Simulation summary

| Crystal | Space group | System | Theory | Remark | Result |
|---|---|---|---|---|---|
| HfSiO4 | I41/amd | Bi on Hf's site, net spin 1 μB at charge 0 and 0 μB at charge -1 | HSE | such energies were too low in their lab check | photon energy of vertical emission on electron capture at charge 0, if radiative 4.20 eV; vertical optical ionization energy, electron to the conduction band, initial charge state -1 6.08 eV; photon energy of vertical emission on hole capture at charge -1, if radiative 1.17 eV; vertical optical ionization energy, hole to the valence band, initial charge state 0 3.04 eV |
| 4H-SiC | - | carbon-on-silicon antisite defect neighboring a substitutional chlorine impurity at the carbon site, on the hexagonal site of C and the quasi-cubic site of Si, net spin 0 μB at charge +3 and 1 μB at charge +2, in a metastable form at charge +2 | DD-r²SCAN | such values missed their lab check | photon energy of vertical emission on electron capture at charge +3, if radiative 2.12 eV; vertical optical ionization energy, electron to the conduction band, initial charge state +2 2.91 eV; photon energy of vertical emission on hole capture at charge +2, if radiative 0.59 eV; vertical optical ionization energy, hole to the valence band, initial charge state +3 1.38 eV |
| diamond cubic Si | - | substitutional indium neighboring substitutional platinum, net spin 0 μB at charge +1 and 1 μB at charge 0 | HSE | such energies were too low in their lab check | photon energy of vertical emission on electron capture at charge +1, if radiative 0.59 eV; vertical optical ionization energy, electron to the conduction band, initial charge state 0 0.88 eV; photon energy of vertical emission on hole capture at charge 0, if radiative 0.26 eV; vertical optical ionization energy, hole to the valence band, initial charge state +1 0.55 eV |
| ordered Hf0.5Zr0.5O2 | Pc, monoclinic | substitutional lanthanum impurity at the hafnium site, net spin 2 μB at charge +1 and 1 μB at charge 0 | HSE | the same atoms are lower as another defect; such energies were too low in their lab check | photon energy of vertical emission on electron capture at charge +1, if radiative 3.58 eV |
| wurtzite GaN | P63mc | O on N's site next to a vacancy of Ga, net spin 1 μB at charge +1 and 2 μB at charge 0 | DD-r²SCAN | the spin is unsure; may be a broken-symmetry spin state; such values missed their lab check | photon energy of vertical emission on electron capture at charge +1, if radiative 1.99 eV; vertical optical ionization energy, electron to the conduction band, initial charge state 0 3.19 eV; photon energy of vertical emission on hole capture at charge 0, if radiative 0.50 eV; vertical optical ionization energy, hole to the valence band, initial charge state +1 1.70 eV |
| β-Ga2O3 | C2/m | Mo on Ga's site, on the Ga site with 6 O neighbours at a mean 2.00 Å, net spin 1 μB at charge +2 and 2 μB at charge +1 | HSE | the host also self-traps holes; such energies were too low in their lab check | photon energy of vertical emission on hole capture at charge +1, if radiative 1.08 eV; vertical optical ionization energy, hole to the valence band, initial charge state +2 3.08 eV |
| rhombohedral AlLaO3 | - | substitutional chromium impurity at the aluminum site, net spin 1 μB at charge +2 and 2 μB at charge +1 | DD-r²SCAN | a lower electronic state was found; such values missed their lab check | photon energy of vertical emission on electron capture at charge +2, if radiative 4.73 eV; vertical optical ionization energy, hole to the valence band, initial charge state +2 1.52 eV |
| cubic GaP | - | substitutional silver impurity at the gallium site, net spin 2 μB at charge 0 and 1 μB at charge -1 | HSE | the spin is unsure; such energies were too low in their lab check | photon energy of vertical emission on electron capture at charge 0, if radiative 1.67 eV; vertical optical ionization energy, electron to the conduction band, initial charge state -1 1.92 eV; photon energy of vertical emission on hole capture at charge -1, if radiative 0.34 eV; vertical optical ionization energy, hole to the valence band, initial charge state 0 0.59 eV |
| beta-Si3N4 | - | substitutional phosphorus impurity at the silicon site neighboring an interstitial oxygen atom, net spin 0 μB at charge +1 and 1 μB at charge 0, in a metastable form at charge 0 | r²SCAN | the pair isn't bound at some charges; such energies were too low in their lab check | photon energy of vertical emission on electron capture at charge +1, if radiative 0.34 eV; vertical optical ionization energy, electron to the conduction band, initial charge state 0 3.46 eV; photon energy of vertical emission on hole capture at charge 0, if radiative 1.53 eV; vertical optical ionization energy, hole to the valence band, initial charge state +1 4.65 eV |
| zinc-blende GaAs | F-43m | Ga on As's site, net spin 0 μB at charge 0 and 1 μB at charge -1 | HISS | the spin is unsure; such values missed their lab check | photon energy of vertical emission on electron capture at charge 0, if radiative 0.49 eV; vertical optical ionization energy, electron to the conduction band, initial charge state -1 1.42 eV; photon energy of vertical emission on hole capture at charge -1, if radiative 0.30 eV; vertical optical ionization energy, hole to the valence band, initial charge state 0 1.23 eV |
| zinc-blende Si0.5Ge0.5 | F-43m, cubic | interstitial hydrogen atom neighboring an interstitial oxygen atom, an ordered alloy, net spin 0 μB at charge +1 and 1 μB at charge 0, in a metastable form at charge 0 | HISS | one charge is never the lowest (negative U); one charge would lose its carrier to a band; depends on the cell's size; such values missed their lab check | photon energy of vertical emission on hole capture at charge 0, if radiative 1.34 eV |
| zinc-blende ZnS | - | substitutional copper impurity at the zinc site, net spin 1 μB at charge 0 and 0 μB at charge -1 | DD-r²SCAN | such values missed their lab check | photon energy of vertical emission on electron capture at charge 0, if radiative 2.32 eV; vertical optical ionization energy, electron to the conduction band, initial charge state -1 2.85 eV; photon energy of vertical emission on hole capture at charge -1, if radiative 1.08 eV; vertical optical ionization energy, hole to the valence band, initial charge state 0 1.61 eV |